First-principles data

Formula  Symmetry  Theory  Remark  Energy above the ground-state hull [meV/atom]  Density [g/cm3]
cubic Cs3TbF6  #225  r²SCAN  4f levels left out  38  4.52